Calculated properties

monoclinic (P21/c) Hf0.5Zr0.5O2 with Ce on 6.25% of the cation sites, clamped to the polar phase's (001) plane at +1% biaxial strain, in its own lowest orientation, one quasi-random Hf15Zr15Ce2O64 cell by GGA-PBEsol (remark: not checked against measurements) -> ΔE relative to the polar Pca2_1 film -40.9 meV per formula unit
antipolar orthorhombic (Pbca) Hf0.5Zr0.5O2, clamped to the polar phase's (001) plane at -2% biaxial strain, in its own lowest orientation, one quasi-random Hf16Zr16O64 cell by r²SCAN (remark: not checked against measurements) -> ΔE relative to the polar Pca2_1 film -41.4 meV per formula unit
monoclinic P21/c ZrO2 doped with 6.25% Ti on the cation sites, epitaxial constraint: polar phase (001), biaxial strain +1%, orientation of lowest energy for this phase, 1 SQS, Zr30Ti2O64 by HSE06 on r2SCAN+rVV10 geometries (remark: not checked against measurements) -> ΔE relative to the polar Pca2_1 film -49.2 meV per formula unit
Sr-doped tetragonal (P42/nmc) HfO2 with Sr on 3.12% of cation sites and compensating vacancies on 1.56% of O sites, epitaxial constraint: polar phase (111), biaxial strain +2%, orientation of lowest energy for this phase, 1 SQS, Hf31SrO63 by DFT-LDA (remark: the same calculation in r2SCAN+rVV10 missed its lab check; the tetragonal cell is distorted, and is tetragonal only on average) -> ΔE relative to the polar Pca2_1 film 13.9 meV per formula unit
Sr-doped tetragonal (P42/nmc) ZrO2 with Sr on 3.12% of cation sites and compensating vacancies on 1.56% of O sites, epitaxial constraint: polar phase (001), biaxial strain 0%, orientation of lowest energy for this phase, 1 SQS, Zr31SrO63 by r2SCAN+rVV10 (remark: this method missed its lab check) -> ΔE relative to the polar Pca2_1 film 25.5 meV per formula unit
antipolar o-ZrO2 (Pbca), epitaxial constraint: polar phase (001), biaxial strain +1%, orientation chosen by lowest energy for this phase by r2SCAN+rVV10 (remark: not checked against measurements) -> ΔE relative to the polar Pca2_1 film -15.9 meV per formula unit
antipolar orthorhombic Pbca Hf0.5Zr0.5O2 with a titanium cation fraction of 6.25%, epitaxial constraint: polar phase (001), biaxial strain 0%, orientation of lowest energy for this phase, 1 SQS, Hf15Zr15Ti2O64 by HSE06 on r2SCAN+rVV10 geometries (remark: not checked against measurements) -> ΔE relative to the polar Pca2_1 film -3.4 meV per formula unit
Pca2₁ Hf0.5Zr0.5O2 with 6.25% Gd on cation sites, compensated by vacancies on 1.56% of O sites, epitaxial constraint: polar phase (001), biaxial strain -3%, orientation of lowest energy for this phase, 1 SQS, Hf15Zr15Gd2O63 by DFT-LDA (remark: not checked against measurements) -> ΔE relative to the polar Pca2_1 film -61.7 meV per formula unit
Pca2₁ HfO2 with 3.12% Mg on cation sites, compensated by vacancies on 1.56% of O sites, epitaxial constraint: polar phase (001), biaxial strain 0%, orientation of lowest energy for this phase, 1 SQS, Hf31MgO63 by r²SCAN (remark: not checked against measurements) -> ΔE relative to the polar Pca2_1 film 0.0 meV per formula unit
La-doped tetragonal (P42/nmc) Hf0.5Zr0.5O2 with La on 6.25% of cation sites and compensating vacancies on 1.56% of O sites, epitaxial constraint: polar phase (001), biaxial strain -2%, orientation of lowest energy for this phase, 1 SQS, Hf15Zr15La2O63 by HSE06 on r2SCAN+rVV10 geometries (remark: the same calculation in r2SCAN+rVV10 missed its lab check) -> ΔE relative to the polar Pca2_1 film 16.1 meV per formula unit
non-polar Pbcn phase of HfO2, epitaxial constraint: polar phase (001), biaxial strain +2%, orientation chosen by lowest energy for this phase by r2SCAN+rVV10 (remark: not checked against measurements) -> ΔE relative to the polar Pca2_1 film 121.8 meV per formula unit
cerium-doped tetragonal-phase HfO2 (P42/nmc), doping level 6.25% of cation sites, epitaxial constraint: polar phase (111), biaxial strain 0%, orientation of lowest energy for this phase, 1 SQS, Hf30Ce2O64 by GGA-PBEsol (remark: the same calculation in r2SCAN+rVV10 missed its lab check) -> ΔE relative to the polar Pca2_1 film 60.9 meV per formula unit
polar orthorhombic (Pca21) Hf0.5Zr0.5O2 with Sc on 6.25% of the cation sites and compensating vacancies on 1.56% of the O sites, clamped to the polar phase's (001) plane at -2% biaxial strain, in its own lowest orientation, one quasi-random Hf15Zr15Sc2O63 cell by DFT-LDA (remark: not checked against measurements) -> ΔE relative to the polar Pca2_1 film -25.9 meV per formula unit
Y-doped tetragonal (P42/nmc) Hf0.5Zr0.5O2 with Y on 6.25% of cation sites and compensating vacancies on 1.56% of O sites, epitaxial constraint: polar phase (111), biaxial strain 0%, orientation of lowest energy for this phase, 1 SQS, Hf15Zr15Y2O63 by r²SCAN (remark: the same calculation in r2SCAN+rVV10 missed its lab check) -> ΔE relative to the polar Pca2_1 film 26.3 meV per formula unit
antipolar o-HfO2 (Pbca) with 3.12% Ba cation substitution compensated by 1.56% vacancies on the O sublattice, epitaxial constraint: polar phase (111), biaxial strain +2%, orientation of lowest energy for this phase, 1 SQS, Hf31BaO63 by r2SCAN+rVV10 (remark: not checked against measurements) -> ΔE relative to the polar Pca2_1 film -7.7 meV per formula unit
polar Pca2₁ phase of ZrO2 with 6.25 cat.% Y and 6.25 cat.% Ta, epitaxial constraint: polar phase (001), biaxial strain -2%, orientation of lowest energy for this phase, 1 SQS, Zr28Y2Ta2O64 by HSE06 on r2SCAN+rVV10 geometries (remark: not checked against measurements) -> ΔE relative to the polar Pca2_1 film -20.5 meV per formula unit